First-principles data

* rhombohedral MgPb3SnS5 (#160): DFT-HSE06 computed lowest direct bandgap 0.781 eV